Computed values

SevenNet-l3i5 (machine-learned potential) gives HgMg7S6Se2 [P3m1] a VRH shear modulus G of 17.62 GPa, an aggregate Young's modulus Y (VRH) of 47.44 GPa, an elastic constant C11 of 77.14 GPa, an elastic constant C12 of 43.38 GPa, an elastic constant C13 of 34.19 GPa and an elastic constant C33 of 85.89 GPa. SevenNet-l3i5 (machine-learned potential) gives Ba2 F2 Ni1 O2 [I4/mmm] a VRH shear modulus G of 35.54 GPa, an aggregate Young's modulus Y (VRH) of 92.03 GPa, an elastic constant C11 of 119.5 GPa, an elastic constant C12 of 64.71 GPa, an elastic constant C13 of 44.03 GPa and an elastic constant C33 of 128.7 GPa. rVV10 predicts that C10H12As2O4 [P-1] has a VRH shear modulus G of 4.78 GPa, an aggregate Young's modulus Y (VRH) of 12.82 GPa and a Poisson's ratio (Voigt–Reuss–Hill average) of 0.340. MACE-MPA-0 (machine-learned potential) gives Ti6CoGa2 [P-62m] a VRH shear modulus G of 49.13 GPa, an aggregate Young's modulus Y (VRH) of 128.4 GPa, an elastic constant C11 of 178.5 GPa, an elastic constant C12 of 80.82 GPa, an elastic constant C13 of 86.61 GPa and an elastic constant C33 of 138.3 GPa. MACE-MPA-0 (machine-learned potential) predicts that Al1 Fe2 Ga1 Ir2 Ti2 [P-4m2] has a VRH shear modulus G of 93.71 GPa, an aggregate Young's modulus Y (VRH) of 243.2 GPa, an elastic constant C11 of 339.6 GPa, an elastic constant C12 of 108.0 GPa, an elastic constant C13 of 154.7 GPa and an elastic constant C33 of 287.3 GPa. rVV10 gives Br12 Ni1 Ta2 [P-1] a VRH shear modulus G of 14.10 GPa, an aggregate Young's modulus Y (VRH) of 35.30 GPa, a highest spin moment of any atom of 1.366 μ_B and a Poisson's ratio (Voigt–Reuss–Hill average) of 0.252. SevenNet-l3i5 (machine-learned potential) gives Al2 Ca6 O1 [Fm-3m] a VRH shear modulus G of 15.16 GPa, an aggregate Young's modulus Y (VRH) of 39.27 GPa, an elastic constant C11 of 43.79 GPa, an elastic constant C12 of 26.17 GPa, an elastic constant C44 of 21.79 GPa and a Poisson's ratio (Voigt–Reuss–Hill average) of 0.296. MACE-MPA-0 (machine-learned potential) gives In6BAs7 [R3m] a VRH shear modulus G of 19.09 GPa, an aggregate Young's modulus Y (VRH) of 51.37 GPa, an elastic constant C11 of 85.65 GPa, an elastic constant C12 of 45.26 GPa, an elastic constant C13 of 33.71 GPa and an elastic constant C33 of 101.3 GPa. PET-MAD-S 1.6+D3(BJ) (machine-learned potential) predicts that As5 B4 Sc1 [I-4] has a VRH shear modulus G of 32.76 GPa, an aggregate Young's modulus Y (VRH) of 88.89 GPa, an elastic constant C11 of 119.4 GPa, an elastic constant C12 of 89.48 GPa, an elastic constant C13 of 85.79 GPa and an elastic constant C33 of 185.0 GPa. DFT (PBEsol) predicts that Ca2 F2 O1 [P-3m1] has a VRH shear modulus G of 42.50 GPa, an aggregate Young's modulus Y (VRH) of 110.4 GPa, an elastic constant C11 of 156.6 GPa, an elastic constant C12 of 80.11 GPa and an elastic constant C13 of 64.73 GPa. PET-OMAD-S (machine-learned potential) gives As4 Ge1 Hg2 Si1 [P1] a VRH shear modulus G of 20.02 GPa, an aggregate Young's modulus Y (VRH) of 53.13 GPa, a highest Γ-point phonon frequency of the simulation cell of 365.4 cm^-1, an energy relative to the I-4 ordering of 64.53 meV per atom, a Poisson's ratio (Voigt–Reuss–Hill average) of 0.327 and a speed of sound (longitudinal, polycrystalline) of 3.402 km s⁻¹. PET-MAD-S 1.6 (machine-learned potential) gives Ca2Sr2SiGe [P-4m2] a VRH shear modulus G of 22.08 GPa, an aggregate Young's modulus Y (VRH) of 54.55 GPa, an elastic constant C11 of 61.76 GPa, an elastic constant C12 of 29.91 GPa, an elastic constant C13 of 11.08 GPa and an elastic constant C33 of 81.38 GPa.